Simulation summary

Compound	Symmetry	System	Functional	Remark	Result	experiment
Ba2Ni2O5	I41/amd	-	HSE06	-	theoretical least direct gap 3.13 eV	-
sulfur	R-3, No. 148	-	HSE06+D3	-	theoretical least direct gap 3.10 eV; density 2.38 g/cm³; energy above competing phases 31 meV/atom	density 2.14 g/cm³ (epsilon rhombohedral (S6 rings))
BaMnTaO5	C2/m, No. 12	-	r²SCAN+U	-	theoretical least direct gap 2.07 eV	-
ScIn2N3	Cmc2_1, No. 36	-	r2SCAN	-	theoretical least direct gap 1.40 eV	-
FeMoO3	R3c	-	r²SCAN+U	-	theoretical least direct gap 1.73 eV	-
Hg3As4O12Cl2	P-1, No. 2	-	r²SCAN+rVV10	-	theoretical least direct gap 2.18 eV	-
Li3BaHoO4	P21/m	-	r2SCAN	4f levels left out	theoretical least direct gap 4.05 eV	-
Mg2Al4ZrTiN8	P1, No. 1	-	HSE06	-	theoretical least direct gap 4.83 eV; theoretical band gap with spin-orbit coupling 4.45 eV	-
perovskite samarium chromite	-	-	r2SCAN	4f levels left out	theoretical least direct gap 2.56 eV	-
Li2BaTe2	P-3m1, No. 164	-	r²SCAN+rVV10	-	theoretical least direct gap 2.90 eV	-
indium(III) sulfide	P3m1, No. 156	without spin polarization	r²SCAN+rVV10	-	theoretical least direct gap 1.67 eV	In2S3 (β, I41/amd): smallest direct gap 2.0 eV (300 K, optical)
YbPaO3	Pnma, No. 62	-	HSE06	-	theoretical least direct gap 1.84 eV	-